First-principles data

According to r2SCAN+rVV10, TlSi3P2 (space group C2/m) (remark: with spin-orbit coupling) has an energy above competing phases of 48 meV/atom.

At the r2SCAN+U level, Mg11Mn6Fe6O32 (space group R32, #155) shows an energy of formation of -2.30 eV per atom.

At the r2SCAN+rVV10 level, Zn5S3F4 (space group P-4m2, #115) shows a volume of 16.2 Å³ per atom.

At the the study of adsorption in BEEF-vdW (on RPBE's structures) level, LiHf2ZrSe6(0001) (space group P-31m, #162) (slab: large) shows a spread of the adsorption energy of O over BEEF-vdW's ensemble of 0.41 eV.

According to r2SCAN, the (310) surface of YAg8Al4 (space group I4/mmm) has a work function of 4.28 eV.

According to r2SCAN, Sr2Ni2GeP(100) (space group P21, #4) (nonmagnetic calculation) has a surface energy of 1.02 J/m².

At the HSE06+D3 level, Zn4OTe2S (space group I-4) shows an energy of formation of -0.78 eV per atom.

At the r2SCAN level, silver iron sulfide (space group Pna21, #33) shows a net moment of 0.00 μB per atom.

According to r2SCANh, strontium stannate (space group I4/mmm, #139) has a computed band gap of 3.36 eV. Experimentally, SrSnO3 (Pnma) has a band gap of 3.93 eV.

According to r2SCAN+rVV10, RaSmCdPSe2 (space group Pnma, #62) has a shear modulus of 23 GPa and a Young's modulus of 59 GPa.

According to RPA, on RPBE's structures, NiIrGa3(10-10) (space group P3m1, #156) (sites: 1) has an adsorption energy of H in the RPA of -0.32 eV.

At the r2SCANh level, Zn16TlGe8Si8As31 (space group P1, #1) shows a computed band gap of 0.56 eV.

At the r2SCAN level, Mo3As(110) (space group I-42m, #121) shows a surface energy of 1.14 J/m².

At the r2SCAN level, Ti3Mo2Tc2(11-20) (space group R-3m, #166) shows a work function of 4.60 eV.

At the HSE06+D3 level, famatinite-type In0.25Ga0.75P (space group I-42m, #121) shows a computed band gap of 2.25 eV.

At the r2SCAN+rVV10 level, KLa4Ti12Bi18 (space group C2/m, #12) shows a volume of 25.9 Å³ per atom.